compound & symmetry & theory & main component V$_{zz}$ of the EFG tensor at Ba [×10²¹ V/m²] & Ba quadrupolar asymmetry parameter η$_{Q}$ & magnitude of e²qQ/h at the Ba site [MHz] & highest nuclear quadrupole resonance frequency of barium [MHz] & main component V$_{zz}$ of the EFG tensor at Mo [×10²¹ V/m²] & Mo quadrupolar asymmetry parameter η$_{Q}$ \\
\hline
BaMoO$_{3}$(SeO$_{3}$) & P2$_{1}$/c, no. 14 & r2SCAN & 4.55 & 0.64 & 26.0 & 13.9 & 6.82 & 0.46 \\